Simulation summary

Formula	Symmetry	System	Theory	Remark	Result
Sr2ZrRuO6	P4/mmm	at 4 GPa	PBE	doubtful	DOS within ~0.2 eV of E_F 0.296 states/eV per atom; highest spin magnetic moment among all atomic sites 1.330 μB
tetragonal PbCaCu2Se4	P4/mmm	-	PBEsol	-	DOS within ~0.2 eV of E_F 0.325 states/eV per atom
rhombohedral InAlAsSb	R3m	-	vdW-DF-C09	doubtful	DOS within ~0.2 eV of E_F 0.033 states/eV per atom
rhombohedral KNdTe2	R-3m	-	PBEsol	-	DOS within ~0.2 eV of E_F 1.678 states/eV per atom; average v_F 0.529 10⁵ m/s; spin polarization near E_F 99.74 %; highest spin magnetic moment among all atomic sites 2.986 μB
cubic Laves phase YAl2	-	+0.5% biaxial strain in the (001) plane	PW91	-	DOS within ~0.2 eV of E_F 0.589 states/eV per atom; energy relative to the unstrained structure 0.570 meV per atom; mean in-plane stress (negative in compression) 0.934 GPa
hexagonal ZrSSe	P-6m2	-	PBE+D3(BJ)	doubtful	DOS within ~0.2 eV of E_F 0.226 states/eV per atom
rhombohedral SnGe5Si2	R3m	+1.5% biaxial strain in the (0001) plane, other dimensions held	LDA	-	DOS within ~0.2 eV of E_F 0.028 states/eV per atom; energy relative to the unstrained structure 5.436 meV per atom; mean in-plane stress (negative in compression) 2.535 GPa
alpha-Zr	-	+2% biaxial strain in the (10-10) plane	PBEsol	-	DOS within ~0.2 eV of E_F 1.107 states/eV per atom; average v_F 3.261 10⁵ m/s; energy relative to the unstrained structure 8.956 meV per atom; mean in-plane stress (negative in compression) 3.152 GPa
trigonal LiGaSSe	P3m1	+2% biaxial strain in the (0001) plane, other dimensions held	r²SCAN+rVV10	-	DOS within ~0.2 eV of E_F 0.157 states/eV per atom
tetragonal SiPd	I-4m2	-	revPBE	-	DOS within ~0.2 eV of E_F 0.538 states/eV per atom
rhombohedral CdFeOS	R3m	-	PBEsol	doubtful: the average over energy may be far from the value at the Fermi level itself, and can even change the other way	DOS within ~0.2 eV of E_F 0.703 states/eV per atom
orthorhombic Se	Pmma	+2.4% biaxial strain in the (100) plane, other dimensions held	PBEsol	-	DOS within ~0.2 eV of E_F 0.512 states/eV per atom; energy relative to the unstrained structure 10.53 meV per atom; mean in-plane stress (negative in compression) 3.418 GPa
NaLiAu2Ge2	Imm2	+2.4% biaxial strain in the (100) plane	PBEsol	-	DOS within ~0.2 eV of E_F 0.258 states/eV per atom; energy relative to the unstrained structure 4.222 meV per atom; mean in-plane stress (negative in compression) 1.546 GPa
orthorhombic RuCoPdNi	Pmmm	+1.5% biaxial strain in the (001) plane	PBEsol	-	DOS within ~0.2 eV of E_F 1.408 states/eV per atom; spin polarization near E_F -20.91 %; highest spin magnetic moment among all atomic sites 1.884 μB
NiAs-type SnCu	-	+2.25% uniaxial strain along [0001]	AM05	-	DOS within ~0.2 eV of E_F 0.344 states/eV per atom; average v_F 10.84 10⁵ m/s
CoAgSi2	Pmc21	-	PBEsol	-	DOS within ~0.2 eV of E_F 0.368 states/eV per atom